DFT results

Formula & Symmetry & Case & Theory & Calculated energy band gap [eV] \\
\hline
Ag3NbS3Te & R3m & constrained to the Ag3VS3Te lattice & HSE12s & 2.26 \\
Hg3Zn2Se5 & Cm & - & M06-HF & 5.50 \\